We ran PBE+D3(BJ) on GaP and found that its GH is 50.28 GPa, its VRH-averaged elastic modulus E is 126.2 GPa, its single-crystal elastic constant C11 is 132.3 GPa, its single-crystal elastic constant C12 is 62.98 GPa and its single-crystal elastic constant C44 is 64.53 GPa. As measured, GaP (F-43m) has a shear modulus of 56.5 GPa, a Young's modulus of 142.9 GPa (zincblende, isotropic polycrystal average), a C11 of 141 GPa, a C12 of 62.53 GPa (zincblende, single crystal, 300 K, n-type, 1-8e16 cm-3) and a C44 of 70.47 GPa (single crystal, 300 K).
When InAl2As3 in C222, no. 21 (uniaxially strained by -0.8% along [010]) is calculated with HSE06@PBE, the calculated lowest direct band-gap energy E_dir is 1.841 eV.
When SbAl in I41/amd, no. 141 is calculated with PBE, the in-plane ρ0 × λ (⊥ c) is 7.374 10⁻¹⁶ Ω m² and the product of resistivity and electron mean free path along the c direction is 10.60 10⁻¹⁶ Ω m².
When AlInGa2O6 in R3, no. 146 is calculated with revPBE, the mean atomic volume is 10.7 Å3/atom.